Simulation summary

Compound	Case	Method	Remark	Shortest aluminum–oxygen distance [Å]
gaseous Al(O2CH)⁻	doublet, rearranged, anion of: (formato)aluminium	ωB97X-D3(BJ)	the ion is at best metastable	1.850